Computed values

Formula & Symmetry & System & Theory & Remark & Result \\
\hline
In$_2$GaP$_2$As & I-4m2, No. 119 & (001) plane strained biaxially by +3%, remaining dimensions unchanged & DFT-r2SCAN & - & E(ε) − E(0) 19.68 meV per atom; average of the two in-plane principal stresses (tension taken as positive) 4.048 GPa \\
Cs$_3$K$_2$AgSb$_2$ & R-3m, No. 166 & -4.5% biaxial strain parallel to (0001) & OFR2 & - & E(ε) − E(0) 23.93 meV per atom; average of the two in-plane principal stresses (tension taken as positive) -2.307 GPa \\
CrB-type TaB & - & shear strain of +1.5% between the [100] and [010] directions & MACE-MPA-0 (machine-learned potential) & - & E(ε) − E(0) 2.031 meV per atom; shearing stress 3.828 GPa \\
27R-SiC & R3m, No. 160 & +3% [1-100] uniaxial strain, lateral dimensions fixed & SOGGA & - & E(ε) − E(0) 13.74 meV per atom; tension-positive uniaxial stress 14.06 GPa \\
Al$_2$BAs$_3$ & I-4m2, No. 119 & +1.5% biaxial strain parallel to (001) & PET-OMAD-S+D3(BJ) (machine-learned potential) & - & E(ε) − E(0) 3.467 meV per atom; average of the two in-plane principal stresses (tension taken as positive) 1.893 GPa \\
CdSiN$_2$ & I-42d, No. 122 & -1.2% biaxial strain parallel to (001) & SOGGA & - & E(ε) − E(0) 2.294 meV per atom; average of the two in-plane principal stresses (tension taken as positive) -2.600 GPa \\
Mg$_4$TeSe$_3$ & Pm-3m, No. 221 & -1% biaxial strain parallel to (111) & PET-OMat-S (machine-learned potential) & - & E(ε) − E(0) 1.656 meV per atom; average of the two in-plane principal stresses (tension taken as positive) -1.206 GPa \\
SnCd4Se5 & I-4 & +3% biaxial strain in the (001) plane, other dimensions held & DFT-r2SCAN & - & E(ε) − E(0) 15.66 meV per atom; average of the two in-plane principal stresses (tension taken as positive) 2.577 GPa \\
SrThBr$_6$ & R-3, No. 148 & +2% biaxial strain parallel to (0001) & DFT-PBEsol & - & E(ε) − E(0) 1.166 meV per atom; average of the two in-plane principal stresses (tension taken as positive) 0.235 GPa \\
zinc-blende GaAs & - & +4.5% axial strain in the [001] direction & DFT-PBEsol & - & E(ε) − E(0) 11.56 meV per atom; tension-positive uniaxial stress 3.773 GPa \\
Lu$_2$OSeF$_2$ & R-3m, No. 166 & -2% biaxial strain parallel to (11-20) & DFT-PBEsol & - & E(ε) − E(0) 7.851 meV per atom; average of the two in-plane principal stresses (tension taken as positive) -4.531 GPa \\
TiGeO4 & I-4m2 & -3% biaxial strain in the (001) plane, other dimensions held & PET-OMat-S (machine-learned potential) & - & E(ε) − E(0) 30.03 meV per atom; average of the two in-plane principal stresses (tension taken as positive) -15.26 GPa \\
KNaTiF$_6$ & P312, No. 149 & (10-10) plane strained biaxially by +3%, remaining dimensions unchanged & DFT (LDA) & - & E(ε) − E(0) 5.053 meV per atom; average of the two in-plane principal stresses (tension taken as positive) 1.675 GPa \\
Nowotny–Juza LiZnP & - & (111) plane strained biaxially by -3%, remaining dimensions unchanged & DFT-r2SCAN & - & E(ε) − E(0) 17.97 meV per atom; average of the two in-plane principal stresses (tension taken as positive) -6.166 GPa \\
InCl2Br & C2/m & +3% shear strain between [010] and [001] & rVV10 & - & E(ε) − E(0) 0.725 meV per atom; shearing stress 0.272 GPa \\
Ba$_4$P$_2$O & Cmce, No. 64 & -0.5% biaxial strain parallel to (001) & DFT-PBEsol & - & E(ε) − E(0) 0.281 meV per atom; average of the two in-plane principal stresses (tension taken as positive) -0.295 GPa \\
Rb$_2$AuCl & Cmcm, No. 63 & -2.4% axial strain in the [010] direction & DFT-PBEsol & - & E(ε) − E(0) 1.597 meV per atom; tension-positive uniaxial stress -0.627 GPa \\
Zn$_2$SnSiAs$_4$ & I-42m, No. 121 & (001) plane strained biaxially by +1.6%, remaining dimensions unchanged & PET-OMAD-S (machine-learned potential) & - & E(ε) − E(0) 5.130 meV per atom; average of the two in-plane principal stresses (tension taken as positive) 2.136 GPa \\
SnGeBi$_2$Te$_5$ & R3m, No. 160 & +2.4% axial strain in the [1-100] direction & r2SCAN+rVV10 & - & E(ε) − E(0) 2.975 meV per atom; tension-positive uniaxial stress 1.196 GPa \\
Ga$_2$NP & R3m, No. 160 & +3% biaxial strain parallel to (0001) & SevenNet-0 (machine-learned potential) & - & E(ε) − E(0) 11.81 meV per atom; average of the two in-plane principal stresses (tension taken as positive) 3.819 GPa \\
CaNiF$_6$ & R-3, No. 148 & +4.5% [1-100] uniaxial strain, lateral dimensions fixed & DFT-r2SCAN & - & E(ε) − E(0) 3.509 meV per atom; tension-positive uniaxial stress 1.842 GPa \\
B20 RuSi & - & -2% biaxial strain parallel to (111) & DFT-r2SCAN & - & E(ε) − E(0) 16.25 meV per atom; average of the two in-plane principal stresses (tension taken as positive) -10.05 GPa \\
MgZnO2 & Pmmn & -0.75% biaxial strain in the (100) plane & DFT-r2SCAN & - & E(ε) − E(0) 1.304 meV per atom; average of the two in-plane principal stresses (tension taken as positive) -2.823 GPa \\
Ga2GeTe & I-42d & +3% biaxial strain in the (001) plane & DFT (LDA) & - & E(ε) − E(0) 12.15 meV per atom; average of the two in-plane principal stresses (tension taken as positive) 2.413 GPa \\
A15 Ta$_3$Sn & - & -1% axial strain in the [111] direction & DFT-PBEsol & doubtful: a reported test of magnetic order or of stability may not show what is said of it & E(ε) − E(0) -0.912 meV per atom; tension-positive uniaxial stress 0.654 GPa \\
PdNi$_2$Al & P4/mmm, No. 123 & -0.5% axial strain in the [001] direction & PET-OMat-S (machine-learned potential) & - & E(ε) − E(0) 0.119 meV per atom; tension-positive uniaxial stress -0.615 GPa \\
SnGeSiO$_6$ & P312, No. 149 & -3% biaxial strain parallel to (0001) & optB88-vdW & - & E(ε) − E(0) 28.67 meV per atom; average of the two in-plane principal stresses (tension taken as positive) -15.65 GPa \\
AgCuSb & F-43m, No. 216 & -4.5% biaxial strain parallel to (001) & DFT-PBEsol & doubtful & E(ε) − E(0) 22.74 meV per atom \\
cassiterite (SnO$_2$) & - & -1.2% biaxial strain parallel to (100) & r2SCAN+SOC & - & E(ε) − E(0) 3.141 meV per atom; average of the two in-plane principal stresses (tension taken as positive) -3.472 GPa \\
AlCu & P6/mmm & +2.4% uniaxial strain along [1-100] & EAM (force field) & - & E(ε) − E(0) 2.440 meV per atom; tension-positive uniaxial stress 2.212 GPa \\
MgTiIrAl & F-43m & +2.4% biaxial strain in the (001) plane & DFT-PBEsol & - & E(ε) − E(0) 8.859 meV per atom; average of the two in-plane principal stresses (tension taken as positive) 4.059 GPa \\
roquesite (CuInS$_2$) & - & -3% biaxial strain parallel to (001) & PET-MAD-S 1.6 (machine-learned potential) & - & E(ε) − E(0) 7.623 meV per atom; average of the two in-plane principal stresses (tension taken as positive) -2.061 GPa \\